Calculated properties

| formula | space group | case | functional | remark | electron effective mass m* [m_0] |
|---|---|---|---|---|---|
| Cd4MgZn3Te8 | I-4m2, no. 119 | - | RPBE | - | 0.08 |
| alpha-SnSe | Pnma | sheet, 1 layer | LDA | doubtful | 0.11 |
| H2CdO2 | P-3m1 | sheet, 3 layers | r2SCAN+D3(BJ) | - | 0.33 |
| Cd3ZnSe2Te2 | Cmm2, no. 35 | - | PBEsol | - | 0.05 |